Within r²SCAN, the (0001) surface of InF3 (R-3c) (ending in half a plane of F over In, from the bulk band edges) is found to have an ionisation energy of 11.8 eV.
The (102) surface of Cu2C3N3H5I2 (P-1) (ending in H over CN, from the bulk band edges) was studied in HSE06, where its ionisation energy equals 5.6 eV.
a (001)-oriented Ba4Ru3O10 surface (#64) (top layer a half-occupied layer of O, then RuO2, from the bulk band edges) was studied in HSE06, where its ionisation energy equals 5.2 eV.
Within HSE06, a (0001)-oriented Bi4SnS7 surface (#164) (top layer S, then Bi, S and Sn, from the bulk band edges) is found to have an ionisation energy of 6.3 eV.
The (001) surface of C22H20CuN4O6 (P-1) (ending in H (out of CH) over O, H, CN (out of C2N), C, H, C, C (out of C2N), H, C (out of CH) and H, from the bulk band edges) was studied in r2SCAN+rVV10, where its ionisation energy equals 6.4 eV.
a (101)-oriented LuCu2O4 surface (#88) (top layer O, then LuO, from the bulk band edges) was studied in HSE06, where its ionisation energy equals 6.5 eV.
a (100)-oriented YAlS3 surface (#62) (top layer 2 S, then Y, from the bulk band edges) was studied in r²SCAN, where its ionisation energy equals 6.3 eV.
a (310)-oriented Zn3Sb4O6F6 surface (#217) (top layer F (out of O2F2), then O (out of O2F2), Sb, Zn2F2, Sb, OF2 (out of O2F2) and ZnO2, from the bulk band edges) was studied in r²SCAN, where its ionisation energy equals 7.8 eV.
Within r²SCAN, a (110)-oriented Ba2PdO3 surface (#71) (top layer a half-occupied layer of O, then Ba2PdO2, from the bulk band edges) is found to have an ionisation energy of 3.6 eV.
a (001)-oriented PrP3O9 surface (#20) (top layer a half-occupied layer of O, then O and PO3, from the bulk band edges) was studied in r²SCAN (remark: 4f levels left out), where its ionisation energy equals 7.8 eV.
Within HSE06, a (11-20)-oriented 2H-AgFeO2 surface (top layer a half-occupied layer of AgFeO2, then AgFeO2, from the bulk band edges) is found to have an ionisation energy of 5.9 eV.
Within r²SCAN, a (110)-oriented Y3TaO7 surface (#63) (top layer a half-occupied layer of O, then 3 O, from the bulk band edges) is found to have an ionisation energy of 7.0 eV.
Within r²SCAN, a (110)-oriented Ta2NbO7F surface (#65) (top layer a half-occupied layer of F, then O, from the bulk band edges) is found to have an ionisation energy of 7.8 eV.
a (100)-oriented SrBi2O4 surface (#12) (top layer Bi, then 2 O, from the bulk band edges) was studied in HSE06, where its ionisation energy equals 5.2 eV.
Within r2SCAN+U, a (001)-oriented Ca6MoO8 surface (#139) (top layer Ca2MoO4, then O, from the bulk band edges) is found to have an ionisation energy of 3.2 eV.
a (010)-oriented SrCaYRuO6 surface (#7) (top layer O, then O and Sr, from the bulk band edges) was studied in r²SCAN, where its ionisation energy equals 5.4 eV.
Within HSE06, a (10-10)-oriented Sc7Cl12 surface (#146) (top layer Cl, then Cl, Cl, Sc (out of ScCl), Cl, Sc, Cl, ScCl and Sc, from the bulk band edges) is found to have an ionisation energy of 4.6 eV.
Within HSE06, the (001) surface of CrOBr (Pmmn) (ending in Br over Cr, from the bulk band edges) is found to have an ionisation energy of 6.9 eV.
Within r²SCAN, the (10-10) surface of Ba3LaRu2O9 (P63/mmc) (ending in half a plane of Ba2La2 over O, from the bulk band edges) is found to have an ionisation energy of 2.3 eV.
Within r²SCAN, a (201)-oriented Pr3SbO7 surface (#63) (top layer O (out of PrO2), then O (out of PrO2), PrSbO (out of PrSbO2) and PrO2, from the bulk band edges) (remark: 4f levels left out) is found to have an ionisation energy of 6.8 eV.
Within r2SCAN+rVV10, a (131)-oriented Sr6Se5S surface (#12) (top layer Sr6Se5S, then Sr6Se5S, from the bulk band edges) is found to have an ionisation energy of 4.8 eV.
a (010)-oriented MnSiO3 surface (#15) (top layer MnO2, then Mn, from the bulk band edges) was studied in HSE06, where its ionisation energy equals 6.5 eV.
Within r²SCAN, a (001)-oriented SrCaSi surface (#62) (top layer Sr, then Si, from the bulk band edges) is found to have an ionisation energy of 2.5 eV.
Within HSE06, a (001)-oriented Mg(NO3)2·2H2O surface (#14) (top layer O, then a half-occupied layer of O and N, from the bulk band edges) is found to have an ionisation energy of 9.3 eV.